First-principles data

tetragonal ScTiPd₆ [P4/mmm, No. 123]
functional: GGA-PBEsol
remark: doubtful
density of states within about 0.4 eV of the Fermi energy: 0.582 states/eV per atom

orthorhombic CdZnHg₂STe₃ [Amm2, No. 38]
functional: GGA-PBEsol
isotropic aggregate VS: 1.542 km s⁻¹
Debye temperature from elastic wave velocities: 165.5 K

hexagonal TiPt₂Ga [P6₃/mmc, No. 194]
functional: PET-OMat-S (machine-learned potential)
isotropic shear modulus μ (Hill approximation): 46.33 GPa
aggregate Young's modulus Y (VRH): 127.9 GPa
single-crystal elastic constant C11: 269.3 GPa
single-crystal elastic constant C12: 144.3 GPa
single-crystal elastic constant C13: 122.7 GPa
single-crystal elastic constant C33: 291.4 GPa

trigonal Mg₇In₂ [P3̄1m, No. 162]
functional: MACE-MPA-0 (machine-learned potential)
single-crystal elastic constant C44: 12.70 GPa
Poisson's ratio (Voigt–Reuss–Hill average): 0.346
polycrystalline longitudinal elastic wave velocity vl: 4.114 km s⁻¹
isotropic aggregate VS: 1.996 km s⁻¹
Debye temperature from elastic wave velocities: 233.4 K

tungstenite (WS₂) [P6₃/mmc, No. 194], Si_W, 1 of 8 replaced
functional: vdW-DF3-opt1
substitution energy: 4.04 eV

Sc4Co6InGa [P-3m1]
functional: SOGGA
remark: doubtful
density of states within about 0.4 eV of the Fermi energy: 1.149 states/eV per atom
spin polarisation near the Fermi level: -23.34 %
largest local spin magnetic moment μ_spin: 0.343 μB

VTaO4 [P21/c], (010) surface, 4.7 Å film
functional: r²SCAN
EA: 4.78 eV

TaCuZn₂, (110)-oriented film, approximately 8 Å thick, with Ni on the outermost Cu sites
functional: GGA-PBEsol
mean nearest-neighbour distance: 2.527 Å
vertical distance between the top and bottom atoms: 5.952 Å
distance from a substituent to the closest unsubstituted atom of the slab: 2.416 Å

triclinic BeCd₄SeS₄ [P1, No. 1]
functional: GGA-PBEsol
hole effective mass (harmonic mean over directions): 0.315 mₑ
isotropic shear modulus μ (Hill approximation): 22.34 GPa
aggregate Young's modulus Y (VRH): 60.12 GPa
highest phonon frequency at q = 0 for the cell used in the calculation: 510.9 1/cm
mixing energy relative to BeCd₄Se₅ and BeCd₄S₅ in the I4̄ structure: 2.517 meV per atom
Poisson's ratio (Voigt–Reuss–Hill average): 0.345

C40 TaGe₂
functional: HSE
calculated bandgap: 0.00 eV
observed: band gap = 0 eV (C40, a metal, no gap)

monoclinic Be₂Si₂PAs₃ [C2, No. 5]
functional: HSE
calculated maximum gap around the Fermi energy: 1.580 eV
calculated highest occupied to lowest unoccupied eigenvalue gap: 1.580 eV

monoclinic IrInO₄ [P2₁/c, No. 14]
functional: MS-PBEl
density of states within about 0.4 eV of the Fermi energy: 0.505 states/eV per atom

monoclinic Sr₂HfIrO₆ [C2/m, No. 12], Srᵢ⁰, 30-atom supercell, referenced to the pure elements
functional: GGA-PBEsol
remark: doubtful
E_f: 2.24 eV

tetragonal Zr₃Pd₂In [P4/mmm, No. 123], V_Pd⁰, 24-atom supercell
functional: r2SCAN+SOC
density of states within about 0.4 eV of the Fermi energy: 0.891 states/eV per atom

orthorhombic Ti₆TaCo₅(001) [Immm, No. 71], t_film = 12.6 Å
functional: r²SCAN
remark: doubtful
density of states within about 0.2 eV of the Fermi energy: 0.756 states/eV per atom
spin polarisation near the Fermi level: 0.89 %
largest local spin magnetic moment μ_spin: 1.383 μB

tetragonal AgCuAl₂Te₄ [I4̄, No. 82], Bi_Te, 1 of 16 replaced
functional: r²SCAN
substitution energy: 1.79 eV